Computed values

bare (100) face of TiN, reaction WF6 → WF5* + F* at a full inhibitor layer of aniline (bound by aniline → C6H6N* + ½ H2; 4.5 per nm²), less one molecule per cell,, 1.78 nm² cell
functional: rev-vdW-DF2//r2SCAN+rVV10
remark: not checked against measurements
reaction energy from the separated reactants to the adsorbed products: -2.89 eV

amorphous TiO₂ film surface with an areal OH density of 4.1/nm², reaction [C2H3O2]* + MoCl5 → Cl* + [C2H3O2]MoCl4* at a full inhibitor layer of acetic acid (bound by AcOH + OH* → C2H3O2* + H2O; 4.1 per nm²), less one molecule per cell,, 1.46 nm² cell
functional: optB88-vdW//r2SCAN+rVV10
remark: not checked against measurements; one patch of a glass that a learned potential made; other bonds change too
reaction energy from the separated reactants to the adsorbed products: -0.81 eV

hydroxylated monoclinic ZrO₂(1̄11) facet bearing 4.5 bridging OH groups per square nanometer, reaction butanal → butanal* (bound by its C and its O), 1.33 nm² cell
functional: HSE06-D3(BJ)//r2SCAN+rVV10
remark: not checked against measurements
reaction energy from the separated reactants to the adsorbed products: -1.22 eV

pristine Ru(0001), reaction [CH3S]* + Ru(tmm)(CO)3 → [CH3S]Ru(tmm)(CO)2* + CO (Ru(tmm)(CO)3 = tricarbonyl(trimethylenemethane)ruthenium) at a full inhibitor layer of methanethiol (bound by MeSH → CH3S* + ½ H2; 6.3 per nm²), 1.57 nm² cell
functional: rev-vdW-DF2//r2SCAN+rVV10
remark: not checked against measurements; the separated products may be too high
overall reaction energy, separated reactants to separated products: 1.54 eV

dissociation of adsorbed Mo(CH₃C(O)CHC(CH₂)O) into Mo* and CH₃C(O)CHC(CH₂)O* on Mo(111)
functional: rev-vdW-DF2
remark: this method puts whole depositions too far uphill
ΔE_rxn (species adsorbed separately): 0.14 eV

reaction Mo(OH)* + H* → Mo* + H2O* on Mo/N-terminated β-Mo2N(001)
functional: r2SCAN+rVV10//rev-vdW-DF2
remark: this method puts whole depositions too far uphill
ΔE_rxn (species adsorbed separately): 1.49 eV

the reaction Ir(CH2CHCH2)2* → Ir(CH2CHCH2)(CH2CCH2)* + H* on Ir(211)
functional: rev-vdW-DF2
remark: this method puts whole depositions too far uphill
ΔE_rxn (species adsorbed separately): -0.38 eV

β-Si₃N₄(0001) with surface group densities of 6.0 nm⁻² (OH) and 6.0 nm⁻² (NH), reaction N-H* + Hf(OiPr)4 → N-Hf(OiPr)3* + iPrOH (Hf(OiPr)4 = tetraisopropoxohafnium), 1.50 nm² cell
functional: optB88-vdW//r2SCAN+rVV10
remark: not checked against measurements; the slab has a lower form
reaction energy from the separated reactants to the adsorbed products: -1.13 eV
overall reaction energy, separated reactants to separated products: -0.54 eV
net reaction energy with reactants and products at infinite separation and the surface annealed: -0.69 eV
energy cost of desorbing the volatile by-product: 0.59 eV

AlH₂(N(CH₃)₃)* → AlH₂* + N(CH₃)₃* on Al/Sc-terminated Al₃Sc(111)
functional: r2SCAN+rVV10//rev-vdW-DF2
remark: this method puts whole depositions too far uphill
ΔE_rxn (species adsorbed separately): 0.08 eV

*AlHF₂ → *AlHF + *F over W(110)
functional: rev-vdW-DF2
remark: this method puts whole depositions too far uphill
ΔE_rxn (species adsorbed separately): 0.34 eV

CNH(ads) → CN(ads) + H(ads) on Al-terminated RuAl(100)
functional: optB88-vdW//rev-vdW-DF2
remark: not checked against measurements
ΔE_rxn (species adsorbed separately): -0.35 eV

surface step HI* + O* → OH* + I* over Co/Si-terminated CoSi(100)
functional: RPBE//rev-vdW-DF2
remark: not checked against measurements
ΔE_rxn (species adsorbed separately): -1.39 eV